Computed values

formula, space group, system, functional, remark, result
La₄Pd₃Sn, "Pmm2, No. 25", Nᵢ defect, r2SCAN, -, E_b of one added N atom 1.90 eV; partial atomic volume of a single added N atom 6.9 Å^3; difference in total cell magnetic moment (with minus without one interstitial N atom) 0.00 Bohr magnetons
BaSb2, P21/m, -, HSE06, -, theoretical bandgap 0.0 eV
Sc₃TiNi₄, "P4/mmm, No. 123", -, r2SCAN, -, heat of formation -0.4 eV per atom
NbAl₃₁Sb₈As₂₄, "R3m, No. 160", -, r2SCAN+rVV10, -, mass density 3.94 g/cc; energy relative to competing phases 70 meV/atom; E_coh per atom 3.87 eV per atom
PrAgAl, Pnma, -, r2SCAN, 4f levels left out, theoretical bandgap 0.0 eV
SrB2O4, Pbcn, -, an optimally tuned hybrid (PBE-based), -, SR exact-exchange weight from optimal tuning 36.5 %; position variance ⟨r²⟩ − ⟨r⟩² of the tuning Wannier function 1.11 Å²
Y2AlVO6, P21/c, -, r2SCAN, -, heat of formation -3.5 eV per atom
CeTc₄P₂(110), "P4₂/mnm, No. 136", -, "PET-MAD, on structures that it relaxed and DFT didn't", "on the Tc side of (110), next to Tc", "dissociative adsorption energy of H₂ with fragments on neighboring sites, relaxed and evaluated with a machine-learned potential -1.56 eV"
MgP₂N₄, "I4̄, No. 82", -, r2SCAN+rVV10, -, magnetization M 0.0 μB/atom
Ir32PtIn15B32, C2/m, (11-1) surface, r2SCAN, -, surface energy γ 1.5 J m-2
LiSc(SeO4)2, I-4, -, r2SCAN, -, heat of formation -1.5 eV per atom
Ni₂B(211), "I4/mcm, No. 140", -, r2SCAN, "on (211), next to Ni", H₂S dissociation barrier relative to the adsorbed molecule at the r2SCAN level 0.11 eV; E_TS for H₂S dissociation in r2SCAN -0.808 eV
Sc₁₇WMo₃O₃₆, "P1, No. 1", -, r2SCAN, -, mass density 4.67 g/cc; energy relative to competing phases 29 meV/atom; E_coh per atom 6.84 eV per atom
tetragonal ZrOS(001), -, -, "band alignment (HSE06, as a correction to r2SCAN+rVV10)", -, HER driving force of conduction-band electrons at pH 7 from HSE06 -1.53 eV; band-edge overpotential for oxygen evolution χ(O₂) at pH 7 (HSE06) 1.77 eV; HSE06 limiting driving force for water splitting at pH 7 on the most stable surface -1.53 eV
ordered Hg₀.₂₅Cd₀.₇₅Te, "P4̄m2, No. 115", -, PBEsol, -, weighted surface energy of the Wulff shape 0.23 J m-2; largest {hkl} Wulff area fraction 38 %; Wulff shape flatness 1.46; elongation of the equilibrium crystal shape 1; sphericity of the Wulff shape 0.88; E_form (5 nm NP) -0.256 eV per atom
RaCa₃Ti₄O₁₂, "I4mm, No. 107", -, r2SCAN+rVV10, -, mass density 4.88 g/cc; energy relative to competing phases 59 meV/atom; E_coh per atom 6.53 eV per atom
NaNi₆Ge₄, "R3̄m, No. 166", -, r2SCAN, -, volume per atom 13 Å³/atom
CaY₂S₂F₄(001), "I4/mmm, No. 139", -, r2SCAN, -, ionisation energy 6.9 eV
ScNiCu2, R-3m, -, r2SCAN, -, modulus of rigidity 52 GPa; Young's modulus 138 GPa
Lu2In, P63/mmc, (11-20) surface, r2SCAN+rVV10, -, E_vac − E_F 3.6 eV
NbAu, "Cmme, No. 67", -, r2SCAN, -, mass density 13.63 g/cc; energy relative to competing phases 39 meV/atom; E_coh per atom 5.04 eV per atom; density of states at the Fermi level 0.64 per eV per atom
LiAlS₂(110), "I4̄2d, No. 122", -, r2SCAN, -, surface energy γ 0.7 J m-2
SrInBi₂, "P4/mmm, No. 123", -, r2SCAN+rVV10, -, magnetization M 0.0 μB/atom
Mo₂Pd₃(111̄), "C2/m, No. 12", -, r2SCAN, -, E_vac − E_F 4.2 eV